Calculated properties

Within MGGAC, a 2D form of TiTe5 (Cmcm) (2 layers) is found to have a density of states within about 0.2 eV of the Fermi level of 0.154 states/eV per atom.